DFT results

- Zn₂Ti₆CN (space group Fm3̄m): r²SCAN volume magnetization μ0M 0.046 T, spin polarization at the Fermi level 0.0 %
- Ni-Rh-Zn compound Ni₆RhZn (space group Fmmm): r²SCAN volume magnetization μ0M 0.59 T, spin polarization at the Fermi level -63 %
- SrLa5In3 (space group P-62m): r²SCAN volume magnetization μ0M 0.075 T, spin polarization at the Fermi level 51 %
- Ba-Sr-Ca compound Ba₂Sr₂Ca (space group Immm): r²SCAN volume magnetization μ0M 0.00 T, spin polarization at the Fermi level -24 %
- Na2SrPuF8 (space group I-4m2): r²SCAN volume magnetization μ0M 0.27 T
- LaCo8Si5 (space group I4/mcm): r²SCAN volume magnetization μ0M 0.60 T, spin polarization at the Fermi level 70 %
- Ba₂Mg₂MnF₁₀ (barium magnesium manganese fluoride) (space group C2/m): r2SCAN+U volume magnetization μ0M 0.28 T
- CaFeRuSi₂ (calcium iron ruthenium silicide) (space group I4̄m2): r²SCAN volume magnetization μ0M 0.33 T, spin polarization at the Fermi level -17 %